Compound & Symmetry & Case & Theory & Remark & Result \\
\hline
AgAuCuSbTe4 & P222 & - & DFT-r2SCAN & - & mean atomic volume 27 A^3/atom \\
BaSr2CaTe4 & P2/m & - & rev-vdW-DF2 & - & lowest optical phonon frequency at Γ (imaginary shown as negative) 46.45 cm⁻¹ \\
Rb2GeSeTe & P2_1/m & - & DFT-PBEsol & - & hole effective mass (harmonic mean over directions) 0.446 m₀; Voigt–Reuss–Hill shear modulus 5.61 GPa; Young's modulus E in the Hill approximation 14.84 GPa; Voigt-Reuss-Hill Poisson ratio ν_VRH 0.323; longitudinal wave velocity of the polycrystalline aggregate 2.347 km s⁻¹ \\
Hf3C2N & P-3m1 & - & MS-B86bl & - & formation energy per atom -1.3 eV per atom \\
Pt3SeS3Te2 & P3m1 & - & rVV10 & - & mean atomic volume 22 A^3/atom \\
AgGa2AsSe2 & I-4m2 & - & DFT-PBEsol & - & lowest optical phonon frequency at Γ (imaginary shown as negative) 34.62 cm⁻¹ \\
Cu2HgSnSTe3 & Cm & at 3 GPa & DFT-r2SCAN & - & mean atomic volume 26 A^3/atom \\
Hf4GaP & I422 & - & r2SCAN+D3(BJ) & - & mean atomic volume 18 A^3/atom \\
CsLiCdS2 & P3m1 & - & DFT-PBEsol & - & C13 21.02 GPa; C33 69.82 GPa; C44 21.57 GPa; Voigt-Reuss-Hill Poisson ratio ν_VRH 0.268; longitudinal wave velocity of the polycrystalline aggregate 3.847 km s⁻¹; polycrystalline transverse sound velocity 2.167 km s⁻¹ \\
CsLaS2 & R-3m & - & r2SCAN50 & - & theoretical VBM–CBM gap 5.7 eV \\
ordered FrMnBr0.5Cl2.5 & Amm2 & uniaxially strained by +1.6% along [100] & MVS & not the ground state & magnetic moment per atom 1.0 μ_B/atom \\
ordered Mg0.75Zn0.25Se0.5Te0.5 & R3m & - & DFT-r2SCAN & - & theoretical VBM–CBM gap 1.9 eV \\